Calculated properties

compound  symmetry  system  functional  remark  E_vac − E_VBM [eV]
tetragonal Mg2Cd3TeS4(1110)  I-4m2, #119  CdS termination above Mg, from the bulk band edges  r2SCAN+rVV10  -  5.49
tetragonal SrCaZn2F8(101)  I-4, #82  F termination above Zn, from the bulk band edges  r2SCAN  -  8.61
monoclinic Cd2Si2As3P(100)  C2, #5  a half layer of As termination above CdSi, from the bulk band edges  HSE06  -  5.63
Ag3SbSe2S2  C2  (001) surface, ending in half a plane of Ag over Se, from the bulk band edges  HSE06  -  5.84
Tl4Ta2S11  P-1  (110) surface, ending in TlS3 over Tl, from the bulk band edges  HSE06  -  5.33
HgCN2  P21/c  (011) surface, ending in Hg over N, C and N, from the bulk band edges  r2SCAN+rVV10  -  5.87
AgBSe2  I-42d  (101) surface, ending in Ag over Se, from the bulk band edges  HSE06  -  5.23
Pr3NbO7  Cmcm  (001) surface, ending in 2 O over PrNb, from the bulk band edges  r2SCAN  4f levels left out  6.06
orthorhombic Nd2NCl3(110)  Pbcn, #60  a half layer of Cl termination above Cl, from the bulk band edges  HSE06  4f levels left out  6.77
zircon-type YAsO4  I41/amd  (101) surface, ending in Y over 2 O, from the bulk band edges  HSE06  -  6.88
half-Heusler TiPtSn(100)  -  a half layer of Pt termination above TiSn, from the bulk band edges  r2SCAN  -  4.71
Cd3BeTe4  P-43m  (210) surface, ending in half a plane of Cd over Te, Cd (out of CdBe) and Te, from the bulk band edges  HSE06  -  5.32
monoclinic AgGaTeS(010)  Cc, #9  GaS termination above Te, from the bulk band edges  HSE06  -  5.83
tetragonal Ba8Sb4H2O(101)  I4/mmm, #139  Ba termination above Sb, Ba and H, from the bulk band edges  HSE06  -  2.69
Mg4NiO5  C2/m  (31-2) surface, ending in Mg4NiO5 over Mg4NiO5, from the bulk band edges  r2SCAN+U  -  4.94
monoclinic BaC2(111)  C2/c, #15  C termination above Ba, from the bulk band edges  HSE06  -  5.49